First-principles data

AlN(0001) fully capped at the top Al atoms by NH₂ (three in four) and NH₃ (one in four), recoil ejection of NH2 from the surface, COM kick to NH₂ along the outward normal, E_recoil = 5.31 eV, 1 N-Al bond to slab, group's N at depth 0.57 Å from topmost atom, A_cell = 1.00 nm², T = 0 K, one run; r2SCAN molecular dynamics; atomic-sphere magnetic moment of the NH₂ group at t = 75.41 fs: 0.39 μ_B; atomic-sphere magnetic moment of the NH₂ group at t = 93.41 fs: 0.38 μ_B
amorphous In-Ga oxide (In:Ga = 1:2), O atom (bonded to 1 In and 2 Ga; 3.97 Å from the defect) at an O vacancy with one H 2.3 Å away (charge -1; as H on metal; the missing O was bonded to 1 In and 3 Ga; the metals nearest to the vacant site are Ga at 1.6 Å, Ga at 1.7 Å, Ga at 2.3 Å, In at 2.7 Å and Ga at 3.3 Å); LAK on r2SCAN geometries (remark: such values missed their lab check; a learned potential made the glass; metals trap two of the electrons, and in HSE06 such forms are almost never as stable as charge +1); C_Q(¹⁷O): -5.11 MHz
single O₂ molecule in an interstitial position in amorphous 2:1 Ga-Zn oxide; HISS (remark: a learned potential made the glass; not checked against measurements, and a related check on crystals missed); std. dev. of the (0/-2) CTL over sites bordering voids: 0.33 eV; std. dev. of the (0/-1) CTL over sites bordering voids: 0.51 eV; std. dev. of the (-1/-2) CTL over sites bordering voids: 0.37 eV
α-cristobalite SiO₂(101) with a single-silanol density of 4.9 nm⁻², band of the symmetric Ga-C stretch of CH3 bonded to Ga (mixed with the Ga-O stretch of O bonded to Ga and Si; motion of the slab's own bonds; 2 modes per cell) at the reacting site after the step O-SiMe3* + GaMe3 → O-GaMe2* + SiMe4 (earlier: SiMe3(NMe2) binds at O-H and loses NMe2 as HNMe2), supercell cross-section 1.6 nm²; r2SCAN+rVV10 (remark: such values missed their lab check in r2SCAN+rVV10; the product may have lower forms; less sure, as it couples to atoms that were held); position of the band's lowest-lying mode in the harmonic approximation: 539 cm^-1; harmonic wavenumber of the highest mode in the band: 563 cm^-1; harmonic vibrational frequency for an electric field normal to the surface: 556 cm^-1; infrared absorption wavenumber (harmonic approx., in-plane field): 550 cm^-1
SiO2 on Si(001) (model 3), Si atom (bonded to 3 Si at 2.30 to 2.42 Å; 2.5 Å from the defect's centre; 2.3 Å into the Si from the interface) at a Si vacancy with added 2 H (charge -1; spin moment 1 μB; 3.4 Å into the Si from the interface) in a stack; PBEsol ΔSCF on HSE06 geometries (remark: atoms' shifts narrowly missed their lab check; one small model of the interface; the mean of any spin-split line; the frozen core made Si's shifts 12% too large in test molecules); ΔBE (Si 2p, same atom, with defect minus without): -0.83 eV
SiH3Cl adsorbed on Si-terminated PtSi(011) (axes b < a < c) precovered with 3.8 CH2CHCH2 per nm², cell cross-section 1.58 nm^2; r2SCAN+rVV10//rev-vdW-DF2 (remark: the same calculation in rev-vdW-DF2 missed its lab check on clean surfaces); energy of adsorption (negative = exothermic): -0.37 eV; adsorption energy relative to that on the clean surface (positive = destabilized): -0.03 eV
the aqueous cleavage of the W-O bond of WO2(OH)-OWO2OH (a cluster model of WO3) by acid hydrolysis with H3O⁺, 6 further explicit waters, etchant at 1 mol/L, hydrolysis; ωB97M-V/SMD//B3LYP-D4 (remark: this method missed its lab check; includes the metal's uptake of water; the metal may hold too few waters; forms with a further bridge, which can be much lower, were left out); reactant-complex free energy at 25 °C, referenced to the free reactants: -53.0 kJ mol⁻¹; ΔG_TS relative to the free reactants for W–O bond scission at 25 °C: -3.9 kJ mol⁻¹; relative Gibbs energy of the post-reaction complex (25 °C, separated reactants as zero): -23.8 kJ mol⁻¹
Si(100)-(2×1) with every dimer capped by one OH and one H, the OH groups aligned on one side of the row, C atom (in a molecule with no bond to the surface; bonded to H, C and N; one of 2 alike) of intact adsorbed 1,3-dimethylimidazol-2-ylidene, at a coverage of 0.85/nm²; PBEsol ΔSCF on r2SCAN+rVV10 geometries (remark: not checked against measurements; the surface is metastable, as it has a lower form; at best metastable, as a reacted form is lower); core-level C 1s binding-energy shift (relative to C bonded to H, C and N in gaseous IMe): 0.31 eV
bare Pd(111), surface Pd atom (bonded to 9 Pd, and to Si of the adsorbate; 0.1 Å above the adsorbate-free surface's top heavy atom; Pd-Pd 2.73 to 2.80 Å, Pd-adsorbate Si 2.61 Å) beside reacted SiH2Cl2 (split into Cl2Si (on Pd) and 2 × H (on Pd)), coverage 0.95 per nm²; r2SCAN on r2SCAN+rVV10 geometries (remark: other products may be lower); Q_Bader of Pd (ground state): -0.01 e; atoms-in-molecules (AIM) charge on Pd with the core vacancy present and its charge counted: 0.20 e
amorphous In-Zn-O with In:Zn = 5:1, O atom (bonded to 3 In; to 4 In without the defect; 3.73 Å from the defect) at interstitial H (charge -1; as a hydroxyl; nearest metals In at 2.7 Å, In at 2.7 Å, In at 2.9 Å, In at 3.3 Å and In at 3.3 Å); r2SCAN (remark: such values missed their lab check; a learned potential made the glass; metals trap two of the electrons, and in HSE06 such forms are almost never as stable as charge +1; includes a lasting rearrangement of the glass); C_Q(¹⁷O): 4.63 MHz; electric-field-gradient (EFG) asymmetry η: 0.02
Ru(0001), with a quarter layer of O in hcp hollows (2×2), gain peak (mostly the rock of CH3 bonded to N; the 3rd highest in wavenumber of 3 such) in the infrared difference spectrum (after less before, reacting groups only, field normal to the surface, 20 cm-1 line width) of the step Ti(NMe2)4 → Ti(NMe2)3* + NMe2*, 1.0 nm² cell; r2SCAN+rVV10 (remark: not checked against measurements; the product may have lower forms); IR intensity gained per cell (single-line equivalent at equal height): 3.0 km/mol
amorphous Ga-Zn oxide (Ga:Zn = 1:2), Ga atom (bonded to 4 O at 1.81 to 1.87 Å) (the higher in coupling of 2 such), defect-free, quenched sample 5; HSE06 on r2SCAN geometries (remark: such values missed their lab check; a learned potential made the glass); C_Q(⁷¹Ga): 14.1 MHz
Pca2₁ ZrO₂ with 6.25% Ca on cation sites, compensated by vacancies on 3.12% of O sites, +2% biaxially strained (001) film, disorder represented by a single Zr₃₀Ca₂O₆₂ SQS, concerted polarization flip, polar and spacer layers exchanging roles; PBEsol (remark: the same calculation in r2SCAN+rVV10 missed its lab check; the polar phase is strongly distorted; real films switch at far lower fields); forward-switching intrinsic E_c, from the steepest gradient of the energy–polarization path: 4.2 MV/cm; E_c (intrinsic, max. path slope, backward): 2.0 MV/cm
P21/c HfO₂ co-doped with 6.25% Sc on the cation sublattice and 3.12% H on the anion sublattice, fully relaxed Hf₃₀Sc₂O₆₂H₂ supercell, one special quasi-random structure; r2SCAN+rVV10; CN_eff(Sc): 6.8; average length of bonds to Sc: 2.143 Å; CN_eff(Hf): 6.7; average length of bonds to Hf: 2.123 Å; CN_eff(O): 3.5; average length of bonds to O: 2.125 Å
adsorbate-free Ir(111), gain peak (mostly the rock of CH3 bonded to N; the lower in wavenumber of 2 such) in the infrared difference spectrum (after less before, reacting groups only, field normal to the surface, 20 cm-1 line width) of the step Hf(NMe2)4 → Hf(NMe2)3* + NMe2*, supercell cross-section 1.0 nm²; r2SCAN+rVV10 (remark: such values missed their lab check in r2SCAN+rVV10; the product may have lower forms); harmonic vibrational wavenumber ν̃: 1075 cm^-1
GaAl7N8 (Cm), Ce on Al's site, an ordered alloy, on the 4b site with 4 N neighbours at a mean 1.89 Å; G₀W₀@r2SCAN + r2SCAN relaxation energies (remark: less sure for a partly filled d or f shell; the host's gap may be too narrow; a doubtful quasiparticle; not converged with the cell's size; not checked against measurements); transition level ε(+1/0) measured from the VBM: 2.91 eV